1. KRb5Ag2Br4 [C2/m]: HSE06 (remark: doubtful) directionally averaged hole effective mass (harmonic mean) 1.392 m_0
2. Ba2SnTeS6 [Pmn2_1]: LAK directionally averaged hole effective mass (harmonic mean) 0.953 m_0
3. Sr2UCdO6 (strontium uranium cadmium oxide) [Fm-3m]: r2SCAN+D3(BJ) (remark: doubtful) directionally averaged hole effective mass (harmonic mean) 1.115 m_0
4. InGaMgS4 (indium gallium magnesium sulfide) [R3m]: r²SCAN directionally averaged hole effective mass (harmonic mean) 1.198 m_0, modulus of rigidity (Hill average) 18.31 GPa, Young's modulus (Voigt–Reuss–Hill average) 50.73 GPa, second-order elastic constant C11 97.64 GPa, second-order elastic constant C12 65.57 GPa